Compound	Space group	Method	θ_D from elastic constants [K]
B1 In4 P5	R3m, rhombohedral	GGA-PBEsol	277.1
Mo1 Ru2 Si1	P4/mmm, tetragonal	LDA	540.5
Ge2 Pt1 Sr1	R-3m, rhombohedral	GGA-PBEsol	212.4
Ag1 Se2 Tl1	R-3m, rhombohedral	GGA-PBEsol	187.8